DFT results

Compound	Case	Method	Remark	Result
solution-phase reaction H3PO4 + SiH(OSiH3)3 → P(O)(OH)2(OSiH(OSiH3)2) + SiH3(OH) (solvent: water)	1 M undissociated species in pure water, implicit solvent only	ωB97M-V/C-PCM//B3LYP-D4	checked against only a few measurements	Gibbs free energy change for the reaction at 25 °C 16.7 kJ/mol
conversion of Si(NH2)3(OSiH3) and H2O to Si(OH)(NH2)3 and SiH3(OH) in an aqueous medium	1 M undissociated species in pure water, implicit solvent only	DLPNO-CCSD(T)/CBS//B3LYP-D4 plus ωB97M-V/SMD solvation	checked against only a few measurements	Gibbs free energy change for the reaction at 25 °C 8.6 kJ/mol
the aqueous reaction HF + SiH(GeH3)3 → SiHF(GeH3)2 + GeH4	undissociated molecules at 1 mol/L in pure water, no explicit solvent	DLPNO-CCSD(T)/CBS//B3LYP-D4 plus ωB97M-V/SMD solvation	checked against only a few measurements; the continuum hydrates HF too weakly	Gibbs free energy change for the reaction at 25 °C -75.9 kJ/mol
aqueous reaction HF + Si(OH)3(OSi(OH)2(OSi(OH)3)) → Si(OH)4 + Si(OH)3(OSiF(OH)2)	1 M undissociated species in pure water, implicit solvent only	ωB97M-V/C-PCM//B3LYP-D4	checked against only a few measurements	Gibbs free energy change for the reaction at 25 °C -24.8 kJ/mol
conversion of SiF(OSiH3)3 and H2O to SiH3(OH) and SiF(OH)(OSiH3)2 in an aqueous medium	1 M undissociated species in pure water, implicit solvent only	LC-ωPBE-D3(BJ)/SMD//B3LYP-D4	checked against only a few measurements	Gibbs free energy change for the reaction at 25 °C 7.8 kJ/mol
Si(NH2)(NHSiH3)3 + H3PO4 → SiH3(NH2) + Si(NH2)(NHSiH3)2(OP(O)(OH)2) in aqueous solution	1 M undissociated species in pure water, implicit solvent only	ωB97M-V/C-PCM//B3LYP-D4	checked against only a few measurements	Gibbs free energy change for the reaction at 25 °C -51.6 kJ/mol
aqueous reaction H2SO4 + In(OH)2(OIn(OH)2(H2O))(H2O) → S(O)2(OH)(OIn(OH)2(H2O)) + In(OH)3(H2O)	1 M undissociated species in pure water, implicit solvent only	DLPNO-CCSD(T)/CBS//B3LYP-D4 plus ωB97M-V/SMD solvation	checked against only a few measurements	Gibbs free energy change for the reaction at 25 °C -53.7 kJ/mol
conversion of H2O and GeH(OH)(SiH3)2 to H2 and Ge(OH)2(SiH3)2 in an aqueous medium	1 M undissociated species in pure water, implicit solvent only	r2SCAN-D4/SMD//B3LYP-D4	checked against only a few measurements	Gibbs free energy change for the reaction at 25 °C -20.0 kJ/mol
conversion of H2O2 and Si(SiH3)3(SiH2OH) to H2O and Si(SiH3)3(OSiH2OH) in an aqueous medium	1 M undissociated species in pure water, implicit solvent only	r2SCAN-D4/SMD//B3LYP-D4	checked against only a few measurements	Gibbs free energy change for the reaction at 25 °C -486.6 kJ/mol
conversion of HOCl and SiH2(SiH3)2 to HCl and SiH2(SiH3)(OSiH3) in an aqueous medium	1 M undissociated species in pure water, implicit solvent only	ωB97M-V/SMD//B3LYP-D4	checked against only a few measurements	Gibbs free energy change for the reaction at 25 °C -405.2 kJ/mol; Eel(products) − Eel(reactants) -410.5 kJ/mol
aqueous transformation of the reactants HCl and Y(OH)2(OYF2(H2O))(H2O) into the products YF2Cl(H2O) and Y(OH)3(H2O)	1 M undissociated species in pure water, implicit solvent only	DLPNO-CCSD(T)/CBS//B3LYP-D4 plus ωB97M-V/SMD solvation	checked against only a few measurements	Gibbs free energy change for the reaction at 25 °C -37.9 kJ/mol
conversion of S(O)2(OH)(OOH) and Si(OH)2(GeH3)2 to H2SO4 and Si(OH)2(GeH3)(OGeH3) in an aqueous medium	1 M undissociated species in pure water, implicit solvent only	DLPNO-CCSD(T)/CBS//B3LYP-D4 plus ωB97M-V/SMD solvation	checked against only a few measurements	Gibbs free energy change for the reaction at 25 °C -496.7 kJ/mol
the aqueous reaction H2O2 + SiH3(GeH3) → H2O + GeH2(OH)(SiH3)	undissociated molecules at 1 mol/L in pure water, no explicit solvent	LC-ωPBE-D3(BJ)/SMD//B3LYP-D4	checked against only a few measurements	Gibbs free energy change for the reaction at 25 °C -351.9 kJ/mol
aqueous reaction H2O2 + H14OSi9 (SMILES O[Si]12[SiH2][SiH]3[SiH2][SiH]([SiH2][SiH]1[SiH2]3)[SiH2]2) → H2O + H14O2Si9 (SMILES O[Si]12O[SiH]3[SiH2][SiH]([SiH2][SiH]([SiH2]3)[SiH2]1)[SiH2]2)	1 M undissociated species in pure water, implicit solvent only	DLPNO-CCSD(T)/CBS//B3LYP-D4 plus ωB97M-V/SMD solvation	checked against only a few measurements	Gibbs free energy change for the reaction at 25 °C -511.9 kJ/mol
reaction NH2OH + Si(OH)3(OB(OH)2) → B(OH)2(ONH2) + Si(OH)4 in aqueous solution	1 M undissociated species in pure water, implicit solvent only	ωB97M-V/C-PCM//B3LYP-D4	checked against only a few measurements	Gibbs free energy change for the reaction at 25 °C -1.4 kJ/mol
conversion of H2O2 and SiH(OH)2(SiH3) to H2O and SiH(OH)2(OSiH3) in an aqueous medium	1 M undissociated species in pure water, implicit solvent only	r2SCAN-D4/SMD//B3LYP-D4	checked against only a few measurements	Gibbs free energy change for the reaction at 25 °C -539.3 kJ/mol